WC predicts that Ti₃Sn (Pm3̄m, No. 221) (+0.8% biaxial strain in the (001) plane) has a V/N of 17.4 Å^3/atom. PBEsol predicts that MgPb₂ZnTe₄ (R3m, No. 160) has a direction-averaged hole mass mh (harmonic mean) of 0.532 m_0. r2SCAN+D3(BJ) predicts that Ga4Te3Se (P3m1) (at 3 GPa) has a volume change of -8.244 %. r2SCAN gives LiAl₃ (Cmmm, No. 65) a room-temperature resistivity of 5.3 uOhm cm. WC predicts that perovskite Ti₃AlC (+2.4% biaxial strain in the (001) plane) has a density of states within about 0.2 eV of the Fermi energy of 0.679 states/eV per atom and a mean in-plane stress σ∥ (positive = tensile) of 7.889 GPa. LDA gives NaPdO6Br (P312) an average electron effective mass of 1.21 m_0. optB88-vdW gives Ag₂NiAl₃ (P4/mmm, No. 123) (on the lattice of Rh2NiAl3) a density of states within about 0.2 eV of the Fermi energy of 0.176 states/eV per atom. r2SCAN gives AgGaTe2 (P-4m2) a formation energy per atom of -0.31 eV per atom. Experiment gives AgGaTe2 (I-42d) a formation enthalpy of -119.6 kJ/mol (298 K, EMF). r2SCAN gives GaAlNP (P3m1) (remark: without LO-TO splitting) a highest-frequency Γ mode without LO–TO splitting of 680 cm⁻¹. TM predicts that RbTl2NbSe4 (I-42m) (at 3 GPa) has a V/N of 28.0 Å^3/atom. r2SCAN gives Ag8BC3 (Pm-3m) a V/N of 14.6 Å^3/atom. HSE06 gives Ba3Ca2SnS6 (C2) (on the lattice of Ba3Pb2SnS6) a calculated Eg of 2.78 eV.